Within r2SCAN, Be11C4N2 in C2/m is found to have a shear elastic modulus of 75 GPa and an elastic modulus (E) of 196 GPa.